First-principles data

When an O atom (bonded to 3 Ga at 1.90 to 1.92 Å) in a-InGaZnO4 obtained at a quenching rate of 3 K ps⁻¹ (quenched sample no. 2, free of defects) is calculated with HSE06 on r2SCAN geometries (remark: such values missed their lab check; a learned potential made the glass), the quadrupole coupling C_Q of ¹⁷O is 6.49 MHz.